{"compound": "Tc5Pt4B3", "space_group": "No. 156", "method": "DFT-LDA", "depth of absorption at 30.4 nm by TDDFT [nm]": 11.4, "depth of absorption at 58.4 nm by TDDFT [nm]": 4.4, "reflectance at 30.4 nm by TDDFT [%]": 1.32, "reflectance at 58.4 nm by TDDFT [%]": 32.3}
{"compound": "LaPt2Cd2", "space_group": "No. 139", "method": "r²SCAN", "volume [Å³/atom]": 22.0}
{"compound": "LiNiGa2", "space_group": "Fm-3m", "method": "GGA-PBE", "volume [Å³/atom]": 13.0}
{"compound": "alpha-Pt2Si", "method": "PBEsol with the coupling to phonons", "Sommerfeld coefficient γ [mJ/(mol K²)]": 2.21}
{"compound": "NaLi4CuN2", "space_group": "No. 191", "method": "r²SCAN", "calculated band gap [eV]": 0.00}
{"compound": "TiMoRe2", "space_group": "No. 225", "method": "r²SCAN", "formation energy [eV/atom]": -0.34}
{"compound": "Sr2AlSbO6", "space_group": "No. 123", "method": "HSE", "formation energy [eV/atom]": -2.54}
{"compound": "KNaAl2Si2O8", "space_group": "P1", "method": "a learned potential, harmonic, on a structure that the potential relaxed and DFT didn't", "lowest optical phonon at Γ (negative if imaginary) by a learned potential [cm⁻¹]": 55, "highest phonon at Γ without the LO shift by a learned potential [cm⁻¹]": 1101, "lowest phonon among the waves that double the cell (negative if imaginary) by a learned potential [cm⁻¹]": -8, "top of the phonon spectrum by a learned potential [cm⁻¹]": 1129}
{"compound": "LaY", "space_group": "No. 141", "method": "isotropic Eliashberg theory in PBEsol", "superconducting temperature by isotropic Eliashberg theory [K]": 9.7, "experiment": "LaY (phase not stated): superconducting temperature 1.7 K"}
{"compound": "KZnAuCl4", "space_group": "C2", "method": "r2SCAN+rVV10", "calculated band gap [eV]": 3.04}
{"compound": "Rb4CaSb2", "space_group": "No. 166", "method": "HSE", "calculated least direct gap [eV]": 0.67}
{"compound": "CrVO4-type AlPO4", "method": "HSE", "calculated least direct gap [eV]": 7.39}